DFT results

compound & symmetry & system & theory & remark & surface formation energy [J m-2] \\
\hline
silver(II) fluoride & Pbcn & (010) facet, t$_{film}$ = 5.3 Å & r2SCAN+rVV10+SOC & doubtful: it includes the strain energy of another functional's geometry & 0.83 \\
MgHgS2 & Pmc21 & (010) surface, 21.0 Å film & rSCAN & doubtful: it includes the strain energy of another functional's geometry & 0.26 \\
Pb$_{2}$HgF$_{6}$ & Immm & (001) facet, t$_{film}$ = 12.2 Å & r²SCAN & - & 0.28 \\
LaNi$_{2}$SnP & P4/nmm & (100) facet, t$_{film}$ = 8.5 Å & HSE & doubtful: it includes the strain energy of another functional's geometry & 1.09 \\
LaPd$_{6}$Te$_{2}$ & I4mm & (100) facet, t$_{film}$ = 6.2 Å & HSE & doubtful: it includes the strain energy of another functional's geometry & 0.88 \\
LaC8 & P6/mmm & (10-11) surface, 6.3 Å film & r²SCAN & - & 1.40 \\
Fe$_{4}$Pt$_{4}$Ni & I4/mmm & (100) facet, t$_{film}$ = 4.0 Å & EAM (force field) & - & 3.01 \\
Co$_{2}$PtNi & I4/mmm & (100) facet, t$_{film}$ = 3.6 Å & r²SCAN & - & 2.26 \\
Ti$_{3}$Cu$_{2}$Al$_{4}$ & C2/m & (001) facet, t$_{film}$ = 20.3 Å & GGA-PBEsol & - & 1.83 \\
IrZn$_{2}$Ge & P6$_{3}$/mmc & (0001) facet, t$_{film}$ = 16.4 Å & HISS & doubtful: it includes the strain energy of another functional's geometry & 1.18 \\
AgCuAl$_{3}$ & I4mm & (110) facet, t$_{film}$ = 4.0 Å & r²SCAN & - & 1.21 \\
TiNb$_{2}$Mo$_{3}$ & Amm2 & (010) facet, t$_{film}$ = 6.8 Å & GGA-PBEsol & - & 2.72 \\
Ti2VSi3 & Amm2 & (010) surface, 5.6 Å film & BLYP & doubtful: it includes the strain energy of another functional's geometry & 1.43 \\
Ru$_{2}$Co$_{3}$Ni$_{2}$ & Cm & (010) facet, t$_{film}$ = 5.3 Å & MACE-MPA-0 (machine-learned potential) & - & 2.54 \\
Sc$_{5}$Si$_{3}$ & I4/mcm & (101) facet, t$_{film}$ = 11.9 Å & optPBE-vdW & doubtful: it includes the strain energy of another functional's geometry & 1.39 \\
Co$_{2}$Ni & I4/mmm & (110) facet, t$_{film}$ = 8.6 Å & MEAM (force field) & - & 1.99 \\